Calculated properties

Task: estimate the DFT-r2SCAN result for Cu on Ge's site in zinc-blende GeSi (F-43m).
Answer: minimum Cu–Si interatomic distance in charge state -1 2.23 Å, displacement of Cu from the lattice site in charge state -1 0.05 Å, minimum Cu–Si interatomic distance in charge state -2 2.22 Å and displacement of Cu from the lattice site in charge state -2 0.02 Å

Q: What does DFT-HSE06 give for a copper interstitial (Cu_i) in beta-MoSi2 (remark: this charge state isn't settled)?
A: The minimum Cu–Si interatomic distance in charge state -1 is 2.08 Å.